Calculated properties

Formula  Symmetry  Case  Functional  Calculated band gap Eg [eV]
Tl6SiGeF14  Cmmm  -1.2% biaxial strain in the (100) plane  PBEsol  3.36